SevenNet-l3i5 (machine-learned potential) run on Nb5V3Au4 (P1, no. 1) (remark: doubtful: it relaxed to a cell whose proportions differ from the given one's by over 8%) finished: bulk modulus B = 167 GPa
DFT-PBEsol run on Ge6S5Se (C2/m, no. 12) finished: bulk modulus B = 71 GPa
PET-OMat-S (machine-learned potential) run on BiAuTe2 (R-3m) finished: bulk modulus B = 35 GPa
DFT-HSE06 run on Pt5Ga (Cmmm) finished: bulk modulus B = 252 GPa
MACE-MPA-0 (machine-learned potential) run on Fe4Al3Ge (Im-3m, no. 229) finished: bulk modulus B = 165 GPa
DFT-PBEsol run on TaTi3Sb2P2 (P3m1, no. 156) finished: bulk modulus B = 134 GPa
DFT-PBEsol run on YHfN2 (R-3m, no. 166) finished: bulk modulus B = 225 GPa
DFT (LDA) run on RbRhO2 (R-3m, no. 166) finished: bulk modulus B = 147 GPa
HISS run on TaMoW2 (Fm-3m) finished: bulk modulus B = 299 GPa
DFT-PBEsol run on HfZrTi2Si2 (Cm, no. 8) finished: bulk modulus B = 143 GPa
PET-MAD-S 1.6 (machine-learned potential) run on ScRuPtSn (I-4m2, no. 119) finished: bulk modulus B = 161 GPa
MACE-MPA-0 (machine-learned potential) run on Rh3PtGa2 (P2/m) finished: bulk modulus B = 206 GPa
DFT-PBEsol run on CSi3 (P-6m2, no. 187) finished: bulk modulus B = 105 GPa
DFT-PBEsol run on MgHg3Se4 (P-43m, no. 215) finished: bulk modulus B = 50 GPa
DFT-PBEsol run on SrZrRhAl (F-43m, no. 216) finished: bulk modulus B = 99 GPa
LC-ωPBE+SOC run on Na2CaPbBr6 (R3) finished: bulk modulus B = 21 GPa
MACE-MPA-0 (machine-learned potential) run on AuSbO4 (I-4, no. 82) (remark: doubtful: it relaxed to a cell whose proportions differ from the given one's by over 8%) finished: bulk modulus B = 28 GPa
DFT-r2SCAN run on half-Heusler VCoSn finished: bulk modulus B = 163 GPa
Stillinger-Weber (force field) run on Hg2SSe (P63mc) finished: bulk modulus B = 59 GPa
DFT-PBEsol run on V5Cr (Cmmm) finished: bulk modulus B = 209 GPa
MACE-MPA-0 (machine-learned potential) run on WPt (Pmma, no. 51) finished: bulk modulus B = 322 GPa
BEEF-vdW run on SrMg4Sc (F-43m, no. 216) finished: bulk modulus B = 34 GPa
DFT-PBEsol run on Ti4FeNi (P4/mmm, no. 123) finished: bulk modulus B = 160 GPa
HSEsol run on La2Cu (I4/mcm) finished: bulk modulus B = 39 GPa